Computed values

Cl_O in a-InGaZnO4 (cooling rate 270 K/ps), charge +1, as a chloride ion, with Cl bonded to Ga at 2.47 Å, In at 2.50 Å, In at 2.81 Å; r2SCAN (remark: a learned potential made the glass); highest harmonic vibrational frequency of the defect atoms (host fixed): 296 cm-1; Bader charge of that Cl: -0.68 e